Calculated properties

| crystal | space group | theory | volume [Å³/atom] |
|---|---|---|---|
| monoclinic MgCdZnTe₃ | Cm | GGA-PBEsol | 32 |
| monoclinic ordered BiSe₀.₇₅S₁.₂₅ | Cm | r²SCAN+D3(BJ) | 26 |